First-principles data

| Crystal | Case | Functional | Remark | Result |
|---|---|---|---|---|
| Si(100)-(2×1) with the dangling bond of each dimer atom saturated by Cl | band of the Si-Cl stretch of Cl bonded to Si (mixed with the motion of the slab's own bonds; the higher in wavenumber of 2 such; one mode per cell), 1.2 nm² supercell | rev-vdW-DF2 | - | harmonic wavenumber 567 cm⁻¹ |
| amorphous SiO$_2$ with 4.1 OH/nm² | gain peak (mostly the Si-H stretch of SiH2 bonded to I and O) in the infrared difference spectrum (after less before, reacting groups only, field normal to the surface, 20 cm-1 line width) of the step O-H* + SiH2I2 → O-SiH2I* + HI, 1.5 nm² supercell | r2SCAN+rVV10 | such values missed their lab check in r2SCAN+rVV10; one small patch, and a learned potential made the glass; the product may have lower forms | harmonic wavenumber 2284 cm⁻¹ |
| β-Si$_3$N$_4$(0001) surface terminated with 6.0 NH$_2$ and 6.0 NH per nm² | band of the N-H stretch of weakly hydrogen-bonded NH bonded to two Si (2 modes per cell) at the reacting site before the step N-H* + MoCl5 → N-MoCl4* + HCl, 1.5 nm² supercell | PBEsol | such values missed their lab check in r2SCAN+rVV10 | intensity-weighted ⟨ν̃_harm⟩ 3162 cm⁻¹ |